DFT results

Rb3H6TeO6Cl3 in R-3c, #167
functional: r2SCAN
number of electrons in occupied 4p states per Rb atom: 6.0
occupied Rb 4p band center relative to the valence band maximum: -8.09 eV
number of electrons in occupied 1s states per H atom: 0.3
occupied H 1s band center relative to the valence band maximum: -5.63 eV
number of electrons in occupied 5s states per Te atom: 0.8
occupied Te 5s band center relative to the valence band maximum: -10.32 eV

BaCuVTe3 in Cmcm
functional: r2SCAN+rVV10
worst-axis resistivity scaling figure of merit ρ0 × λ: 222 ×10⁻¹⁶ Ω m²
transport spin polarization Pt: 25 %

YPd4Sn3 in Pm, #6
functional: r2SCAN
ωp: 4.24 eV
square root of the mean-square Fermi velocity: 5.93 ×10⁵ m/s
ρ0 × λ: 17.1 ×10⁻¹⁶ Ω m²
smallest intraband plasma frequency: 3.63 eV
ωp,max: 4.94 eV
ρλ along the most favorable axis: 13.2 ×10⁻¹⁶ Ω m²

C6H12N2O5S in P-1, #2
functional: r2SCAN+rVV10
ratio of bulk to shear moduli (K/G): 2.58
vl: 4.35 km/s
transverse elastic wave velocity vt: 2.20 km/s
average acoustic velocity: 2.46 km/s
Debye temperature TD: 363 K
minimum lattice thermal conductivity κ_min: 1.2 W/(m K)

Fe(H2PO2)3 (ferric hypophosphite) in R-3, #148
functional: HSE06
theoretical band gap: 4.10 eV

Sr5V3O12Cl (strontium chlorovanadate) in P63/m, #176
functional: r2SCAN
single-crystal elastic constant C11: 90.5 GPa
single-crystal elastic constant C12: 24.0 GPa
single-crystal elastic constant C13: 56.7 GPa
single-crystal elastic constant C33: 149 GPa
single-crystal elastic constant C44: 33.8 GPa

CaAg4Au4 in I4/mmm, #139
functional: r2SCAN
volume: 18.4 Å³ per atom

C24H30Cd2N2O10 in P-1, #2
functional: r2SCAN+rVV10
number of electrons in occupied 2p states per C atom: 2.7
occupied C 2p band center relative to the valence band maximum: -4.66 eV
number of electrons in occupied 2p states per O atom: 4.8
occupied O 2p band center relative to the valence band maximum: -3.49 eV

Cs2KRuF6 in Fm-3m, #225
functional: r2SCAN
volume: 18.8 Å³ per atom

La4SnAs2Te in P2/m, #10
functional: HSE06
theoretical band gap: 0.00 eV

Eu2MgVO6 in C2/m, #12
functional: r2SCAN
volume: 11.4 Å³ per atom

FrKNaSb in P-3m1
functional: HSE06
theoretical minimum vertical gap between the valence and conduction bands: 0.82 eV
theoretical Eg (with SOC): 0.63 eV
theoretical lowest direct energy gap with spin–orbit effects: 0.63 eV

Bi4VTe7 in P-3m1, #164
functional: r2SCAN+rVV10
average Bader volume of Bi: 26.9 Å3
average Bader volume of V: 14.4 Å3
average Bader volume of Te: 39.1 Å3

AgCrSe2 (silver chromium diselenide) in P-3m1, #164
functional: r2SCAN
effective mass of holes in the a–b plane: 0.91 m0
c-axis hole mass mh,c: 0.51 m0

Li4Be3(PO4)3I in P-43n, #218
functional: r2SCAN
bulk modulus B: 74 GPa

CePdPb in P-62m, #189
functional: r2SCAN
N(EF): 0.37 per eV per atom